Simulation summary

DFT (PBEsol) gives PbCdSTe (R3m) (at 1.5 GPa) a volume of 25.6 Å³ per atom.
DFT (PBEsol) gives FrRb2SbTe4 (I-42m, No. 121) a volume of 43.4 Å³ per atom.
HISS predicts that Zr3Se (Cmcm, No. 63) has a volume of 20.6 Å³ per atom.
PET-OMat-S (machine-learned potential) predicts that CoPdZrSi2 (C2) has a volume of 14.8 Å³ per atom.
r2SCAN meta-GGA predicts that Mn4HgO5 (I4/m, No. 87) (spins antiparallel between neighbouring (001) planes) has a volume of 11.8 Å³ per atom.
r2SCAN meta-GGA gives Ga2Al2N3Sb (Cm, No. 8) a volume of 16.8 Å³ per atom.
DFT (PBEsol) gives Nb2N (I41/amd) a volume of 13.0 Å³ per atom.
DFT (PBEsol) predicts that cubic ScPb2TaO6 (Fm-3m) (at 12 GPa) has a volume of 12.5 Å³ per atom.